Calculated properties

| Crystal | Symmetry | System | Functional | Remark | Result |
|---|---|---|---|---|---|
| α-cristobalite SiO2(101) slab with single (Q3) silanols at a coverage of 4.9 nm⁻² | - | O atom (in C10H28GeO2SbSi2; bonded to C and Ge; accepting an H bond from O; one of 2 alike) of the adsorbed product of the step O-Ge(OEt)3* + Sb(SiMe3)3 → O-Ge(OEt)2(Sb(SiMe3)2)* + SiMe3(OEt) (earlier: Ge(OEt)4 binds at O-H and loses OEt as EtOH), coverage 0.61 per nm² | r2SCAN ΔSCF on r2SCAN+rVV10 geometries | its lab check passed, but had no case like this; the product may have lower forms | initial-state contribution to the O 1s core-level shift relative to the substrate peak 0.26 eV |
| silicon | Fd-3m, no. 227 | Ir_Si at the perfect screw dislocation, Burgers vector 1/2⟨110⟩, line along ⟨110⟩, core structure: glide set, reconstructed with a double period, one defect per 15.4 Å of line | r2SCAN | - | nearest-neighbour distance of Ir in the bulk, charge state +1 2.32 Å; Lowdin charge of Ir, bulk defect in charge state +1 0.17 e |
| amorphous In-Ga-Zn-O (In:Ga:Zn = 2:1:2) | - | O atom (neighbours Ga at 1.89 Å (which has 4 O), Ga at 1.90 Å (5 O), In at 2.33 Å (6 O), In at 2.48 Å (6 O)), defect-free, quenched sample 7, 1 eV broadening, energy scale calibrated to ZnO's measured peak | r2SCAN with a full core hole | such values missed their lab check; a learned potential made the glass | O K-edge XANES onset energy at σ = 0.25 Mb 532.56 eV; centroid energy of the O K-edge absorption spectrum between 528 and 548 eV 538.32 eV; O K-edge XAS peak position (1st of 2 peaks) 534.5 eV; energy of the 2nd of 2 maxima in the oxygen K-edge X-ray absorption spectrum 537.7 eV |
| amorphous In-Ga-Zn-O (In:Ga:Zn = 1:2:1) | - | O atom (neighbours Ga at 1.83 Å (which has 4 O), Ga at 1.86 Å (4 O), In at 2.14 Å (6 O)), defect-free, quenched sample 6 | r2SCAN ΔSCF | not checked against measurements; a learned potential made the glass | O 1s core-level shift (CLS) from the mean O binding energy in the pristine film -0.09 eV |
| a single Zn adatom on monolayer MoSe2 | - | - | r2SCAN+rVV10 | - | nearest-neighbor Se distance at the lowest-energy site 3.31 Å; adatom z coordinate at its ground-state site, with the clean surface's topmost atom at z = 0 2.70 Å; Bader charge at the preferred adsorption site 0.07 e; abs(m_s) of the adatom from Hirshfeld partitioning, lowest-energy adsorption site 0.00 μ_B |
| inward migration of O at the Ni-terminated (100) surface of δ-Ni2Si | - | axes b < a < c, 1.9 O atoms/nm², from its most stable site on the surface to that up to 2.15 Å deep | rev-vdW-DF2 | not checked against measurements | overall activation barrier E_a (not ZPE-corrected) 2.47 eV; shift in activation energy due to zero-point vibrations -0.04 eV; pre-exp. factor (300 °C) 5.7e+12 s⁻¹ |
| an O vacancy near the interface of amorphous ZrO2 on amorphous Al2O3 | - | 5.2 Å into the amorphous Al2O3 from interface 1, at a site bonded to 3 Al | HSE06 | one site in one model; a nearby site is lower; a lower state of another sort isn't counted; a lower structure may be missing; this method missed its lab check | effective Hubbard correlation energy U of the defect at charge +1 -0.43 eV |
| non-crystalline In-Zn oxide of metal composition In:Zn = 1:5 | - | O atom (bonded to 2 In and 2 Zn; 3.27 Å from the defect) at an O vacancy holding one H (charge +1; as H on metal; the missing O was bonded to 1 In and 3 Zn; nearest metals Zn at 2.0 Å, Zn at 2.2 Å, In at 2.6 Å, Zn at 2.7 Å and Zn at 3.2 Å) | LAK on r2SCAN geometries | such values missed their lab check; a learned potential made the glass | C_Q(¹⁷O) -2.27 MHz |
| ordered Mg0.25Zn0.75Se | P-43m, no. 215 | W replacing Zn (WZn), an ordered alloy | HSE06 | - | emission bandwidth at 300 K for electron capture by a center of charge +2 0.35 eV |
| threefold-coordinated Ga atom with one dangling bond and three N neighbours, near the interface between SiO2 and the polar faces of Al0.25Ga0.75N | - | 0.6 Å into the Al0.25Ga0.75N from interface 1, the metal face, (0001), of Al0.25Ga0.75N against SiO2, total charge 0, reaction: among the atoms of Ga• + NH3, a step that breaks N-H and forms Ga-H | HSE06 | one path at one site in one model; not checked against measurements | initial-state energy relative to the isolated neutral dangling bond and gas-phase NH3 -1.01 eV; FS energy referenced to the separated reactants, neutral dangling bond and gas-phase NH3 0.43 eV |
| zinc-blende GaAs | F-43m | As on Ga's site next to a vacancy of Ga, net spin 0 μB at charge -1 and 1 μB at charge -2 | r2SCAN | such values missed their lab check | FWHM at 0 K of the luminescence from hole capture by a centre of charge -2 0.12 eV |
| OH-terminated anatase TiO2(001) (4.7 terminal OH nm⁻²) | - | Si atom (in Cl5Si2; bonded to 2 Cl and Si, and to O of the surface) of the adsorbed product of the step O-H* + Si2Cl6 → O-Si(SiCl3)Cl2* + HCl (SiCl3 = trichlorosilyl), coverage 0.78 per nm² | PBEsol ΔSCF on r2SCAN+rVV10 geometries | not checked against measurements; the real surface's full reconstruction is left out; the product may have lower forms | Si 2p3/2 BE shift (reference: Si attached to Si and 3 Cl in Si2Cl6 vapor) -1.46 eV |
| zircon (ZrSiO4) | - | Al in an interstitial position (Al_i), with the pure elements as reservoirs | rev-vdW-DF2 with HSE06 band edges | a lower state may be missing; an unsure finite-size correction; not checked against measurements | defect formation energy at mid-gap 0.23 eV; equilibrium charge state for a mid-gap Fermi level 3 e |
| zinc oxide | - | Ag replacing Zn (AgZn), charge -1 | PBEsol (partly with r2SCAN force constants) + T-matrix | not checked against measurements; the defect's scattering is probably a little low; a charged defect's resonance can depend on the cell's size; rough, as an atom is too loosely held to be harmonic | lowest frequency of resonant phonon scattering, identified from phase shifts, sharp or broad 0.93 THz |
| amorphous In-Ga-Zn-O (In:Ga:Zn = 1:1:2) | - | O atom (of a hydroxyl; neighbours Zn at 1.94 Å (which has 4 O), Zn at 2.14 Å (5 O), Zn at 2.16 Å (4 O); H at 0.967 Å; 0.97 Å from the defect) at interstitial H (charge +1; as a hydroxyl; nearest metals Zn at 2.5 Å, Zn at 2.6 Å, Zn at 2.6 Å, Zn at 2.9 Å and Zn at 3.0 Å), 1 eV broadening, energy scale calibrated to ZnO's measured peak | r2SCAN with half a core hole | not checked against measurements; a learned potential made the glass; includes a lasting rearrangement of the glass | O K-edge absorption cross section at the 1st of 3 peaks 1.50 Mb; maximum cross-section σ_max of O K-edge absorption peak 2 of 3 0.73 Mb; σ_peak (O K-edge XAS, peak 3 of 3) 0.70 Mb |
| monoclinic hafnium oxide | P21/c, no. 14 | Lu–Ta defect pair (LuHf–TaHf), charge -1, spin 1/2, about C1 symmetry, nucleus: Lu with 7 O at 2.15 to 2.35 Å, part of the defect, 3.3 Å from the atom with the most spin | r2SCAN on HSE06 geometries | - | Voronoi spin population of the atom 0.001 electrons |
| germanium (100) surface in the 2×1 reconstruction with one iodine atom at each end of every dimer | - | etch step (*Ge)2(*GeI)GeI + HCl(g) → (*Ge)2GeICl + *GeHI (HCl breaking the Ge-Ge dimer bond), 1.28 nm² cell | RPBE//r2SCAN+rVV10 | r2SCAN+rVV10 missed its lab check on barriers | intrinsic activation barrier (referenced to the adsorbed reactants) 2.77 eV; barrier height relative to the separated reactants 2.78 eV; energy barrier for the reverse reaction 0.83 eV |
| AlN(0001), with three F for every four top Al atoms | - | surface Al atom (bonded to 3 N and F; 1.8 Å below the adsorbate-free surface's top heavy atom; one of 3 alike) beside reacted SiMe3Cl (split into C3H9Si (on F) and Cl (on Al)), coverage 1.00 per nm² | r2SCAN ΔSCF on r2SCAN+rVV10 geometries | its lab check passed, but had no case like this; the slab has an unscreened polarization field; other products may be lower | final-state relaxation term in BE(Al 2p3/2) − BE(substrate Al 2p3/2) 0.27 eV |
| Si3H8* → SiH3SiHSiH3* + H* on O-precovered, Si-terminated tetragonal WSi2(112) (12.9 O/nm²) | - | 1.24 nm² cell | r2SCAN+rVV10//rev-vdW-DF2 | the same calculation in rev-vdW-DF2 missed its lab check on clean surfaces' barriers; the surface itself rearranges; it may split as it lands; may include a further rebuilding of the surface | barrier height from the adsorbed reactant to the transition state 1.11 eV |
| unsupported (111) nanosheet comprising 6 cationic layers of orthorhombic Pca21-ZrO2 | - | polar axis c, with 1 × (OH⁻ added on the positive face and H⁺ added on the negative face), doped with 2 Gd for Zr and 1 O vacancy per 46 Å² cell, dopants in the outermost cation layer at the polarization's negative face | PBEsol on r2SCAN+rVV10 geometries | the same calculation in r2SCAN+rVV10 missed its lab check; includes a lasting rearrangement of the host; the doped film is only metastable with the dopants in the middle | ΔE_seg with respect to the film centre (negative favours segregation) -0.603 eV per Gd |
| BN | F-43m | N on B's site, charge -1, spin 1/2, about Cs symmetry, nucleus: N with 2 N at 1.43 Å, part of the defect, 1.9 Å from the atom with the most spin | HSE06 | - | spin-up minus spin-down p occupation in the atom's PAW sphere 0.259 electrons |
| Cu segregated to the coincidence interface between W(001) and TiN(001) | - | one solute atom per 0.80 nm², matched at 8:9 surface cells, rotated by 45°, TiN strained by -0.2% and -0.2% | r2SCAN | not checked against measurements; an idealized interface, with no sites tried inside the TiN | free-surface segregation energy, solute on the TiN fracture surface, referenced to a substitutional site in bulk tungsten (negative if bound) 0.69 eV |
| bare hex-La2O3(0001) | - | ordered monolayer of the thiol C8H18S (R-SH → RS* + H*, R = octyl, H* on a surface anion), 2.99 molecules per nm², 2 per cell | r2SCAN+rVV10 on rev-vdW-DF2 geometries | this kind of calculation missed its lab check; such changes were mostly too negative; includes a rearrangement of the surface | ΔΦ (vacuum level shift, no band bending) -0.37 eV |
| pristine NiAl(110) | - | ordered monolayer of the thiol C10H5F17S (R-SH → RS* + ½ H2, R = 1H,1H,2H,2H-perfluorodecyl), 2.47 molecules per nm², 2 per cell | rev-vdW-DF2 | not checked against measurements | ΔE_rxn per molecule (vs uncoated surface + gas, negative if favourable) -1.76 eV; ΔE_rxn per unit area (vs uncoated surface + gas, negative if exothermic) -4.3 eV/nm²; work function of the unfunctionalized surface 4.89 eV |